Q: What does r2SCAN give for Ti₂Pt₉Ga (P4/mmm, No. 123)?
A: The Im ε_inter at ħω = 3 eV is 27 and the Im ε_inter at ħω = 5 eV is 7.1.

Task: estimate the r2SCAN result for leucophanite (NaCaBeSi₂O₆F).
Answer: Vzz(Na) -0.83 ×10²¹ V/m², ηQ(Na) 0.39, absolute value of eQV_zz/h at the sodium nucleus 2.09 MHz, highest Na NQR frequency 1.07 MHz, Vzz(Ca) -3.02 ×10²¹ V/m² and ηQ(Ca) 0.84

Q: What does r2SCAN give for CaWB₃ (P2₁/m, No. 11)?
A: The computed band gap in the presence of spin-orbit coupling is 0.00 eV.

Q: What does r2SCAN give for Nb₂V₄Co₃C₃ (C2/c, No. 15)?
A: The dNN(V–C) is 1.97 Å, the dNN(Nb–C) is 2.23 Å and the dNN(V–Co) is 2.49 Å.

Task: estimate the r2SCAN+U result for Na₂MnFe₂(PO₄)₃ (C2/c, No. 15).
Answer: average electron effective mass 13.00 mₑ

Q: What does r2SCAN+rVV10 give for V₄SiTe₈ (F4̄3m, No. 216)?
A: The avg. Bader charge (V) is 1.13 e, the avg. Bader charge (Si) is 0.62 e and the avg. Bader charge (Te) is -0.64 e.

Q: What does r2SCAN give for Ti3TaRh2 (P4/mmm)?
A: The computed energy band gap is 0.00 eV.

Q: What does r2SCAN+U+rVV10 give for Fe3Cl8 (C2/m)?
A: The E_above_hull is 53 meV per atom and the crystal density is 2.70 g/cm³.

Q: What does r2SCAN give for HfSnGe2O7 (C2)?
A: The effective hole mass 2° away from the [101] direction is 1.2 mₑ, the mh* (∥ b) is 3.8 mₑ and the effective hole mass 20° away from the [101̄] direction is 7.6 mₑ.

Q: What does r2SCAN give for MoB2O6 (C2)?
A: The effective mass of electrons along the crystallographic b axis is 2.7 mₑ, the electron effective mass m* along a direction tilted 6° from the reciprocal axis a* is 3.4 mₑ and the electron effective mass me* at 6° from c is 13 mₑ.

Task: estimate the r2SCAN result for BaAu₃In₂ (Cmcm, No. 63).
Answer: volume-normalised absorption cross-section of a small spherical particle in water over 400–700 nm 21 μm²/μm³ and volume-normalised absorption cross-section of a small spherical particle in water over 700–1350 nm 4.9 μm²/μm³

Q: What does r2SCAN give for Rh₅Al (Cmmm, No. 65)?
A: The density of electronic states at εF is 1.08 per eV per atom.

Q: What does r2SCAN shifted to the HSE06 gap give for Na₆OBr₄ (R3̄c, No. 167)?
A: The n∞ is 1.65, the high-frequency dielectric constant ε∞ is 2.73, the n(589 nm) is 1.68, the birefringence Δn at long wavelengths is 0.005, the birefringence at a wavelength of 589 nm is 0.007 and the Vd is 28.

Task: estimate the r2SCAN result for LaInGe2 (P4/mmm).
Answer: spectral width of the indefinite-permittivity range 0.00 eV and avg. Im ε_inter for λ from 800 to 2500 nm 44

Task: estimate the r2SCAN+rVV10 result for Sr₆GaN₂ (C2/m, No. 12).
Answer: total magnetic moment per atom 0.09 Bohr magnetons per atom

Task: estimate the r2SCAN+rVV10 result for C₁₃H₁₅FN₂O₃ (P1̄, No. 2).
Answer: avg. Bader charge (C) 0.22 e, avg. Bader charge (H) 0.06 e, avg. Bader charge (O) -0.73 e, avg. Bader charge (N) -0.45 e and avg. Bader charge (F) -0.68 e